First-principles data

formula  symmetry  system  method  remark  result
W<sub>3</sub>Ti  Ama2, #40  -  TPSS  doubtful  DOS within ~0.2 eV of E<sub>F</sub> 0.905 states/eV per atom
NbPt<sub>2</sub>  Immm, #71  -  HISS  -  DOS within ~0.2 eV of E<sub>F</sub> 0.379 states/eV per atom; average Fermi velocity 8.526 10⁵ m/s
BaSrCd4In2Ga2  Amm2  -  MS-B86bl  -  DOS within ~0.2 eV of E<sub>F</sub> 0.387 states/eV per atom
Ga<sub>2</sub>SnTe<sub>4</sub>  C2/m, #12  in the unit cell of Ga<sub>2</sub>GeTe<sub>4</sub>  DFT (LDA)  -  DOS within ~0.2 eV of E<sub>F</sub> 0.334 states/eV per atom
Ir<sub>2</sub>CoAl<sub>3</sub>  P4/mmm, #123  -  MS0  -  DOS within ~0.2 eV of E<sub>F</sub> 0.191 states/eV per atom; spin polarization near E<sub>F</sub> 35.17 %; largest local spin magnetic moment μ<sub>spin</sub> 0.768 μB
AgScGa  P6<sub>3</sub>/mmc, #194  -  DFT (LDA)  -  DOS within ~0.2 eV of E<sub>F</sub> 0.666 states/eV per atom
Ta<sub>7</sub>Pt  I4/mmm, #139  uniaxial strain ∥ [100]: -1.5%, transverse dimensions constant  BLYP  -  DOS within ~0.2 eV of E<sub>F</sub> 0.730 states/eV per atom; E(ε) − E(0) 3.619 meV/atom; tension-positive uniaxial stress -4.544 GPa
Ti<sub>3</sub>Al<sub>5</sub>  Pmm2, #25  -  MS-B86bl  -  DOS within ~0.2 eV of E<sub>F</sub> 0.847 states/eV per atom